TiTaSi₄ (titanium tantalum silicide) (#38) was studied in PBEsol, where its volume equals 14.3 Å3/atom.